First-principles data

Task: estimate the r2SCAN meta-GGA result for ZrAsO4F (C2/m, monoclinic).
Answer: rms displacement at 298 K (Zr, a) 0.064 Å, rms displacement at 298 K (Zr, b) 0.062 Å, rms displacement at 298 K (Zr, c) 0.069 Å, rms displacement at 298 K (As, a) 0.061 Å, rms displacement at 298 K (As, b) 0.067 Å and rms displacement at 298 K (As, c) 0.058 Å

Q: What does r2SCAN meta-GGA give for potassium neodymium copper sulfide (KNd2CuS4) (Cmcm, orthorhombic)?
A: The rms displacement at 298 K (Cu, a) is 0.132 Å, the rms displacement at 298 K (Cu, b) is 0.120 Å, the rms displacement at 298 K (Cu, c) is 0.103 Å, the rms displacement at 298 K (S, a) is 0.088 Å, the rms displacement at 298 K (S, b) is 0.098 Å and the rms displacement at 298 K (S, c) is 0.106 Å.